r²SCAN+rVV10 predicts that SiH4 on hydroxylated anatase TiO2(001) with 4.7 terminal OH per nm² (associative (non-dissociative) adsorption at 0.78 nm⁻²) (remark: the real surface's reconstruction is left out) has a net QTAIM charge of the adsorbate of 0.02 e and a vacuum level shift upon adsorption of -0.02 eV.
rev-vdW-DF2 gives CCHCHCHCCHO adsorbed on Mo(111) a net atoms-in-molecules (AIM) charge of the adsorbate of -2.35 e, a change in work function due to adsorption of one adsorbate per 1.2 nm² of -0.01 eV and a highest harmonic vibrational frequency of the adsorbate of 3033 cm⁻¹.
rev-vdW-DF2 gives NH2 adsorbed on Ir(111) precovered with 9.7 F per nm² (1.03 nm² cell) a net atoms-in-molecules (AIM) charge of the adsorbate of -0.07 e, an adsorption-induced work function shift Δφ of -0.48 eV and a highest harmonic vibrational frequency of the adsorbate of 3390 cm⁻¹.
rev-vdW-DF2 gives adsorbed NbF on Si-terminated NbSi2(10-12) a net atoms-in-molecules (AIM) charge of the adsorbate of 0.58 e, a change in work function due to adsorption of one adsorbate per 1.53 nm² of 0.17 eV and a highest harmonic vibrational frequency of the adsorbate of 621 cm⁻¹.
rev-vdW-DF2 gives adsorbed NH2NH on Ru(0001) with preadsorbed O at 5.9 atoms/nm² (slab area 1.02 × 10⁻¹⁴ cm² per cell) a net atoms-in-molecules (AIM) charge of the adsorbate of -0.15 e, an adsorption-induced work function shift Δφ of -1.09 eV and a highest harmonic vibrational frequency of the adsorbate of 3366 cm⁻¹.
rev-vdW-DF2 gives adsorbed CH3C(CH)O on Si-terminated CoSi2(111) a net atoms-in-molecules (AIM) charge of the adsorbate of -1.18 e, a change in work function due to adsorption of one adsorbate per 1.12 nm² of -0.74 eV and a highest harmonic vibrational frequency of the adsorbate of 3057 cm⁻¹.
rev-vdW-DF2 predicts that Mo(CH3C(CH2)(CH3)N)((CH3)3CN) adsorbed on Si-terminated tetragonal MoSi2(112) has a net atoms-in-molecules (AIM) charge of the adsorbate of -1.08 e, a change in work function due to adsorption of one adsorbate per 1.65 nm² of -0.59 eV and a highest harmonic vibrational frequency of the adsorbate of 3036 cm⁻¹.
r²SCAN+rVV10 gives SiH3(NiPr2) on the Si(100)-(2×1):H surface, one H on every dimer atom (associative (non-dissociative) adsorption at 0.85 nm⁻²) a net QTAIM charge of the adsorbate of -0.01 e and a vacuum level shift upon adsorption of -0.30 eV.
rev-vdW-DF2 gives P2 adspecies on the Si-terminated (011) surface of IrSi (cell axes b < a < c) a net atoms-in-molecules (AIM) charge of the adsorbate of 0.05 e, a change in work function due to adsorption of one adsorbate per 1.57 nm² of 0.00 eV and a highest harmonic vibrational frequency of the adsorbate of 330 cm⁻¹.
rev-vdW-DF2 gives CH3CH2CH2 on δ-Ni2Si(100), Ni-terminated, in the b < a < c axis setting a net atoms-in-molecules (AIM) charge of the adsorbate of -0.55 e, a change in work function due to adsorption of one adsorbate per 1.05 nm² of -0.38 eV and a highest harmonic vibrational frequency of the adsorbate of 3008 cm⁻¹.
r²SCAN+rVV10 predicts that H2S adsorbed on α-quartz SiO2(10-10) with 7.6 vicinal silanols per nm² (associative (non-dissociative) adsorption at 0.76 nm⁻²) has a net QTAIM charge of the adsorbate of 0.06 e and a vacuum level shift upon adsorption of -0.09 eV.
r²SCAN+rVV10 gives C2H4/hydroxylated m-ZrO2(-111), bridging OH density 4.5 nm⁻² (associative (non-dissociative) adsorption at 0.75 nm⁻²) a net QTAIM charge of the adsorbate of 0.02 e and a vacuum level shift upon adsorption of -0.08 eV.
r²SCAN+rVV10 gives SiMe3(NMe2) adsorbed on amorphous Al2O3 with 7.2 OH per nm² (coverage 0.90 per nm², intact) (remark: one small patch, and a learned potential made the glass; the surface is metastable, as it has a lower form) a net QTAIM charge of the adsorbate of 0.01 e and a vacuum level shift upon adsorption of -0.80 eV.
r²SCAN+rVV10 predicts that Ta(NMe2)5 adsorbed on bare bixbyite Y2O3(111) (associative (non-dissociative) adsorption at 0.52 nm⁻²) has a net QTAIM charge of the adsorbate of -0.23 e and a vacuum level shift upon adsorption of -0.16 eV.
rev-vdW-DF2 gives surface-bound Mo(NH2)(HI) on (001)-oriented, Mo/N-terminated beta-phase Mo2N a net atoms-in-molecules (AIM) charge of the adsorbate of -0.24 e, a change in work function due to adsorption of one adsorbate per 1.08 nm² of -0.40 eV and a highest harmonic vibrational frequency of the adsorbate of 3402 cm⁻¹.
r²SCAN+rVV10 predicts that Cr(CO)6 adsorbed at the bare (100) facet of TiN (associative (non-dissociative) adsorption at 0.86 nm⁻²) has a net QTAIM charge of the adsorbate of -1.32 e and a ΔWF on adsorption of 1.15 eV.
r²SCAN+rVV10 predicts that SiH3(NMe2) adsorbed on hydroxylated rutile SnO2(110), with 4.7 terminal OH and 4.7 bridging OH per nm² (coverage 0.78 per nm², intact) has a net QTAIM charge of the adsorbate of 0.13 e and a vacuum level shift upon adsorption of -0.61 eV.
rev-vdW-DF2 gives CN on Si-terminated RhSi(011) (MnP prototype, axes b < a < c) a net atoms-in-molecules (AIM) charge of the adsorbate of -0.85 e, a change in work function due to adsorption of one adsorbate per 1.58 nm² of 0.70 eV and a highest harmonic vibrational frequency of the adsorbate of 2163 cm⁻¹.
rev-vdW-DF2 gives Ti(C2H4)Cl3 on Al-terminated gamma-TiAl(110) a net atoms-in-molecules (AIM) charge of the adsorbate of -2.37 e, a change in work function due to adsorption of one adsorbate per 1.37 nm² of 0.26 eV and a highest harmonic vibrational frequency of the adsorbate of 2987 cm⁻¹.
rev-vdW-DF2 predicts that Ru(acac)(CO) adsorbed on Ru/Si-terminated CsCl-type RuSi(110) (acac: acetylacetonate) has a net atoms-in-molecules (AIM) charge of the adsorbate of -0.70 e, a change in work function due to adsorption of one adsorbate per 1.7 nm² of -0.43 eV and a highest harmonic vibrational frequency of the adsorbate of 3049 cm⁻¹.
r²SCAN+rVV10 gives H2O on the clean TiO2-terminated tetragonal SrTiO3(001) surface (associative (non-dissociative) adsorption at 0.83 nm⁻²) (remark: the real surface's reconstruction is left out) a net QTAIM charge of the adsorbate of 0.04 e and a vacuum level shift upon adsorption of -0.12 eV.
rev-vdW-DF2 predicts that SiH3SiH2SiH2 on tetragonal WSi2(112) with Si termination has a net atoms-in-molecules (AIM) charge of the adsorbate of 0.01 e, a change in work function due to adsorption of one adsorbate per 1.24 nm² of -0.01 eV and a highest harmonic vibrational frequency of the adsorbate of 2139 cm⁻¹.
r²SCAN+rVV10 gives SiMe2(NMe2)2 adsorbed on Si0.5Ge0.5(100)-(2×1), with one Cl on each dimer atom (coverage 0.82 per nm², intact) (remark: the gap nearly closes, so it's sensitive to the cell and method; one random arrangement of the alloy) a net QTAIM charge of the adsorbate of 0.03 e and a vacuum level shift upon adsorption of -0.10 eV.
rev-vdW-DF2 gives cyclo[CH(SiH)CHCHCHCH] adsorbed on Si-terminated ZrSi2(021) (axes c < a < b) a net atoms-in-molecules (AIM) charge of the adsorbate of -1.14 e, a change in work function due to adsorption of one adsorbate per 0.92 nm² of -0.84 eV and a highest harmonic vibrational frequency of the adsorbate of 3113 cm⁻¹.